CoMoNbTi in F-43m / r2SCAN meta-GGA / permittivity at 633 nm (ε1) 10 / permittivity at 633 nm (ε2) 36
Sm2Rh3Ge in R-3m / r2SCAN meta-GGA / permittivity at 633 nm (ε1) -0.93 / permittivity at 633 nm (ε2) 26